crystal, space group, system, functional, remark, result, experiment
double perovskite MgLa2GeO6, -, "+3% [11-20] uniaxial strain, lateral dimensions fixed", DFT-r2SCAN, -, E_strain 9.386 meV per atom; longitudinal stress in uniaxial tension (+) or compression (−) 8.285 GPa, -
Sc4YAl3N8, R3m, -, DFT-PBEsol, -, formation enthalpy -1.66 eV per atom, -
TaNbCSe2, C2/m, -, MACE-MPA-0 (machine-learned potential), doubtful: it includes the strain energy of another functional's geometry, energy relative to the composition-weighted average of Nb2CSe2 and Ta2CSe2 in their R-3m forms -4.678 meV per atom, -
CaCd2GeSi, I4mm, -, DFT-HSE06, -, computed band gap E_g 0.00 eV, -
BeCd2Hg3Te6, P3m1, -, PET-MAD-S 1.6+D3(BJ) (machine-learned potential), -, C44 10.36 GPa; Hill-averaged Poisson ratio 0.363; aggregate compressional wave velocity V_P 2.973 km/s; S-wave velocity of the polycrystalline material 1.377 km/s; θ_D from elastic constants 144.6 K, -
Au2GaAlO4, Pmma, -, DFT-r2SCAN, -, calculated density 9.942 g/cm³; ⟨d_NN⟩ 1.977 Å; lattice parameter a 12.27 Å; unit-cell parameter b 2.949 Å; c 5.120 Å; average distance from the Au site to its 2 nearest neighbors 2.102 Å, -
Ni3SnN, Pm-3m, "ε_biax = +3% in the (111) plane, all other strains zero", DFT-r2SCAN, -, density of states within about 0.2 eV of the Fermi energy 0.696 states/eV per atom; E_strain 24.51 meV per atom; mean in-plane normal stress in the tension-positive convention 10.46 GPa, -
Ba2LaTaO6, R-3, -, MACE-MPA-0+D3(BJ) (machine-learned potential), -, formation enthalpy -3.33 eV per atom, -
zinc tin phosphide (ZnSnP2), P-4m2, biaxially strained by -0.8% in the (001) plane, DFT (LDA), -, computed minimum direct band gap 0.524 eV, "ZnSnP2 (chalcopyrite, I-42d): band gap 1.45 eV (300 K, direct, undoped)"
Cs4Na2Li2TeSe3, Fmm2, -, DFT-HSE06, -, volume per atom 33.5 Å³/atom, -
KNaCu2Te2, P-3m1, -, r2SCANh, -, computed band gap E_g 1.72 eV, -
InBiTe2, R3m, -, DFT-PBEsol, -, modulus of rigidity (Hill average) 15.19 GPa; Young's modulus (Voigt–Reuss–Hill average) 39.21 GPa; C11 44.75 GPa; C12 19.52 GPa; C13 24.03 GPa; C33 60.32 GPa, -
CaRu2GeAs, I4mm, biaxially strained by -0.5% in the (100) plane, r2SCAN+SOC, -, computed band gap E_g 0.00 eV, -
beryllium telluride (BeTe), F-43m, biaxially strained by -1.2% in the (110) plane, DFT-HSE06, -, computed band gap E_g 2.54 eV, unstrained BeTe (F-43m): band gap 2.8 eV
Sc2AlN3, Pmmn, -, DFT-PBEsol, doubtful, m_e* 0.32 m_0, -
Co2MnFe, P4/mmm, -, DFT-r2SCAN, doubtful, energy relative to the composition-weighted average of CoFe and CoMn in their Pm-3m forms -31.10 meV per atom, -